First-principles data

Formula  Space group  Method  Result
orthorhombic Rb2CrAs2  #72  DFT-HSE06  calculated band gap in one spin channel 2.95 eV
monoclinic InGa4Al  #12  DFT-r2SCAN  CIE 1976 lightness 94; colour parameter a* 0.00; b* coordinate in CIELAB colour space -1; C* (CIELAB color) 1
CsKAuF6  Cm  r2SCAN shifted to the HSE06 gap  refractive index at 589 nm at 14° to the c axis 1.66; RI at 589 nm (along b) 1.69; refractive index n at 14° from [100] (λ = 589 nm) 1.81
YTi5  P-62m  DFT-r2SCAN  smallest titanium–titanium separation d_min 2.91 Å; shortest Y–Ti bond length 3.10 Å